DFT results

We ran ωB97M-V/SMD//B3LYP-D4 on the first saddle point along the Ti–O bond-breaking path for Ti(OH)2F-OTi(OH)3 (TiO2 cluster model) + F⁻ in water (3 further explicit waters, etchant at 1 mol/L, a path on which the metal first binds the new group; at this point: Ti-F forms) and found that its Ti-O Wiberg bond order (bond to the leaving group) is 0.94, its intrinsic atomic orbital charge on the central Ti is 1.56 e, its intrinsic atomic orbital charge on the leaving O is -0.77 e and its Ti-F Wiberg bond order (forming bond) is 0.09. We ran ωB97M-V/SMD//B3LYP-D4 on the transition state in the aqueous cleavage of the Ti-O bond of Ti(OH)3-OTi(OH)3 (a cluster model of TiO2) by water (helped by NH3) (3 further explicit waters, etchant at 1 mol/L, hydrolysis; at this point: Ti-O breaks) and found that its Ti-O Wiberg bond order (bond to the leaving group) is 0.08, its intrinsic atomic orbital charge on the central Ti is 1.50 e and its intrinsic atomic orbital charge on the leaving O is -0.84 e. When the second transition state in the aqueous cleavage of the Ti-O bond of Ti(OH)3-OSi(OH)3 (a cluster model of a silicate of Ti) by HF2⁻ (3 further explicit waters, etchant at 1 mol/L, a path on which the metal first binds the new group; at this point: Ti-F forms) is calculated with ωB97M-V/SMD//B3LYP-D4, the Ti-O Wiberg bond order (bond to the leaving group) is 0.81, the intrinsic atomic orbital charge on the central Ti is 1.53 e, the intrinsic atomic orbital charge on the leaving O is -0.93 e and the Ti-F Wiberg bond order (forming bond) is 0.09. We ran ωB97M-V/SMD//B3LYP-D4 on the first intermediate in the aqueous cleavage of the Ti-O bond of Ti(OH)2F-OTi(OH)3 (a cluster model of TiO2) by F⁻ (3 further explicit waters, etchant at 1 mol/L, a path on which the metal first binds the new group; at this point: with the bond whole and a new group other than water on the metal) and found that its Ti-O Wiberg bond order (bond to the leaving group) is 0.65, its intrinsic atomic orbital charge on the central Ti is 1.48 e and its intrinsic atomic orbital charge on the leaving O is -0.77 e.